First-principles data

## reaction H2O* → OH* + H* on Ru(0001) precovered with 1.3 COD per nm², 1.59 nm² cell, cod: 1,5-cyclooctadiene
rev-vdW-DF2 results
remark: this method missed its lab check on clean surfaces' barriers
forward barrier Ea,fwd, referenced to the adsorbed reactant: 0.64 eV
reverse activation energy relative to the separately adsorbed products: 1.14 eV